First-principles data

formula  symmetry  system  functional  result  experiment
tetragonal NaFeS2  I-42d, tetragonal  -  HSE06  calculated VBM–CBM gap 2.5 eV  -
rhombohedral La3Ir7B2  R-3m, rhombohedral  -  PBE  crystallographic density D_x 14.68 g/cm³; decomposition energy (negative if stable) 25 meV atom⁻¹; cohesive energy (E_coh) 7.05 eV atom⁻¹; density of states at the Fermi level 0.87 per eV per atom  -
tetragonal Na2CoS2  P-4m2, tetragonal  -  r2SCAN  crystallographic density D_x 2.97 g/cm³; decomposition energy (negative if stable) 86 meV atom⁻¹; cohesive energy (E_coh) 3.46 eV atom⁻¹  -
triclinic Li3CaSiN3  P-1, triclinic  -  r2SCAN  magnetization M 0.0 μ_B/atom  -
orthorhombic YMnO3  Pnma  -  r2SCAN+U+rVV10  crystallographic density D_x 5.65 g/cm³; decomposition energy (negative if stable) -37 meV atom⁻¹  YMnO3 (hexagonal, P63cm): density 5.14 g/cm³ (single crystal)
triclinic Ba7Mn2O9  P-1, triclinic  -  r2SCAN+U  largest atomic magnetic moment 4.16 μ_B; volume magnetization μ_0M 0.00 T; energy of the lowest non-ferromagnetic order relative to the ferromagnetic state -10.8 meV per magnetic atom  -
triclinic CNS2F5  P-1, triclinic  -  r2SCAN+D4  crystallographic density D_x 2.29 g/cm³; decomposition energy (negative if stable) 325 meV atom⁻¹  -
orthorhombic CsH  Cmcm, orthorhombic  -  r2SCAN  magnetization M 0.0 μ_B/atom  -
monoclinic Li2ReO3  C2/c, monoclinic  -  r2SCAN  crystallographic density D_x 8.22 g/cm³; decomposition energy (negative if stable) 57 meV atom⁻¹; cohesive energy (E_coh) 5.11 eV atom⁻¹  -
MgZn3O4  Cm  -  r2SCAN  formation energy from the elements -1.9 eV atom⁻¹  -
orthorhombic MgFeCl4  Fdd2, orthorhombic  transition: Néel  r2SCAN+U fit to orders  T_N^MF (total-energy mapping) 38 K; θ_CW (fit to energies of magnetic configurations) -59 K; magnon bandwidth from energy mapping 5 meV; magnon speed from a fit to the energies of magnetic configurations 1.8 km/s  -
tetragonal CsAuClF2  I4/mmm, tetragonal  -  HSE06  calculated VBM–CBM gap 2.7 eV  -